Computed values

Task: estimate the DFT-r2SCAN result for Al5CuRh4 (space group P-6m2, #187) (using the Ag4CuAl5 cell parameters).
Answer: density of states within about 0.2 eV of the Fermi level 0.628 states/eV per atom